compound, case, functional, remark, quadrupole coupling C_Q of ⁷¹Ga [MHz]
amorphous InGaZnO4 of low density (4.75 g/cm³), "Ga atom (bonded to 4 O at 1.82 to 1.87 Å) (the higher in coupling of 2 such), defect-free, quenched sample 3", HSE06 on r2SCAN geometries, such values missed their lab check; a learned potential made the glass, 9.8